Computed values

crystal; space group; method; remark; result; lab value
Bi (0001) coating on WO3 (−101) (monoclinic tungsten trioxide type); -; r²SCAN+rVV10 with HSE06 band edges; -; electron barrier 0.122 eV; -
B1 titanium monocarbide; -; r2SCAN; -; formation energy -0.98 eV per atom; formation enthalpy = -179.6 kJ/mol (B1, 298 K)
orthorhombic SrBi2Ta2O9 (100)/orthorhombic SiS2 (010) heterostructure; -; r²SCAN+rVV10 with HSE06 band edges; -; "valence offset (film less substrate) -0.982 eV; conduction offset (film less substrate) -1.12 eV"; -
tetragonal Nb3B2 (110) on top of fcc Pt (111); -; r²SCAN+rVV10; -; "work of separation 5.50 J/m²; shortest distance across 2.48 Å; contact potential -1.03 eV"; -
olivine-type Ca2GeO4 (100) on top of hexagonal ZnO (10-10); -; r²SCAN+rVV10; -; "work of separation 1.85 J/m²; shortest distance across 2.01 Å; interface dipole -2.64 eV"; -
tetragonal Sn (100) on top of fluorite CaF2 (111); -; r²SCAN+rVV10; -; "shortest distance across 2.94 Å; interface dipole 0.375 eV"; -
tetragonal Ga2AsP (112) [zincblende (110)]/cubic K2Se (110) heterostructure; -; r²SCAN+rVV10 with HSE06 band edges; -; "valence offset (film less substrate) 1.69 eV; conduction offset (film less substrate) 0.493 eV"; -
Fm-3m SrO(100) on Fm-3m ScN(100); -; r²SCAN+rVV10; -; "work of separation 0.573 J/m²; shortest distance across 2.14 Å; interface dipole -1.31 eV"; -
Td-WTe2 (001) on top of ferroelectric orthorhombic HfO2 (110); -; r²SCAN+rVV10; this method failed a lab check: work of separation; work of separation 0.490 J/m²; -
rhombohedral AgInO2 (01-12) on top of monoclinic TaON (11-1); -; r²SCAN+rVV10; -; "work of separation 1.67 J/m²; shortest distance across 2.12 Å; interface dipole -0.922 eV"; -
P-3m1 Ag2F(10-10) on P63/mmc Ru(10-10); -; r²SCAN+rVV10; -; "work of separation 2.29 J/m²; shortest distance across 2.05 Å; contact potential 0.201 eV"; -
tetragonal CoPt (001)/cubic GaSb (100) Schottky contact; -; r²SCAN+rVV10 with HSE06 band edges; this method failed a lab check: a barrier's change between two metals on one substrate; "electron barrier 0.641 eV; hole barrier -0.0268 eV"; -
ZrSe3 monolayer contacted by Cd (10-10); -; r²SCAN+rVV10 with HSE06 band edges; "the sheet didn't stay whole; this method failed a lab check: a barrier's change between two contacts, against spectra"; "electron barrier 0.441 eV; hole barrier 0.783 eV"; -
fluorite-type CoSi2; Fm-3m; r2SCAN; -; "shear modulus 80 GPa; Young's modulus 211 GPa"; Young's modulus = 160 GPa
orthorhombic FeP2 (010)/trigonal SiO2 (10-10) heterostructure; -; r²SCAN+rVV10 with HSE06 band edges; -; "valence offset (film less substrate) 2.43 eV; conduction offset (film less substrate) -3.82 eV"; -
bcc Nb (100) on top of monoclinic Nb2Se3 (10-1); -; r²SCAN+rVV10; -; "work of separation 2.37 J/m²; shortest distance across 2.57 Å; contact potential -1.28 eV"; -